Calculated properties

isolated Li⁰–Xe⁰ atom pair, vs. E_cm, classical scattering on the repulsive part of V(r), lowest state found; scalar-relativistic LDA (remark: not checked against measurements); momentum-transfer cross section (at 100 eV): 2.49 Å²; momentum-transfer cross section (at 300 eV): 1.26 Å²; momentum-transfer cross section (at 1000 eV): 0.520 Å²; momentum-transfer cross section (at 3000 eV): 0.205 Å²